First-principles data

Formula	Case	Functional	Remark	Result
clean α-Al2O3(1-102)	C atom (bonded to H and 2 C) of intact adsorbed acetylacetone (enol), coverage 0.82 per nm²	HSE06 ΔSCF on r2SCAN+rVV10 geometries	not checked against measurements; at best metastable, as a reacted form is lower	shift in carbon 1s binding energy from that of carbon bonded to hydrogen and 2 carbon atoms in acetylacetone vapour 0.77 eV
Ru(0001), with a quarter layer of O in hcp hollows (2×2)	C atom (bonded to 3 H and N) of intact adsorbed HNEtMe, coverage 0.99 per nm²	RPBE ΔSCF on r2SCAN+rVV10 geometries	not checked against measurements	core-level C 1s binding-energy shift (relative to C bonded to 3 H and N in gaseous HNEtMe, after adding the adsorbate-free surface's work function) -0.79 eV
amorphous HfO2 surface at a coverage of 6.7 OH per nm²	C atom (in C9H17N2Zr; bonded to H, 2 C and Zr; one of 5 alike) of the adsorbed product of the step O-H* + ZrCp(NMe2)3 → O-Zr(C5H5)(NMe2)2* + HNMe2, coverage 0.84 per nm²	HSE06 ΔSCF on r2SCAN+rVV10 geometries	not checked against measurements; one small patch, and a learned potential made the glass; the product may have lower forms	C 1s BE shift referenced to C bonded to H, 2 C and Zr in gas-phase ZrCp(NMe2)3 -0.91 eV
α-cristobalite SiO2(101) with 4.9 Si-H groups per nm²	C atom (in C5H9O2; bonded to H and 2 C) of reacted acetylacetone (enol) (turned into C5H9O2 (with H from the slab, on Si)), coverage 0.61 per nm²	r2SCAN ΔSCF on r2SCAN+rVV10 geometries	not checked against measurements; other products may be lower	shift in carbon 1s binding energy from that of carbon bonded to hydrogen and 2 carbon atoms in acetylacetone vapour -0.97 eV; initial-state part of the C 1s shift (relative to C bonded to H and 2 C in gaseous Hacac) -0.25 eV; final-state (screening) part of the C 1s shift (relative to C bonded to H and 2 C in gaseous Hacac) -0.72 eV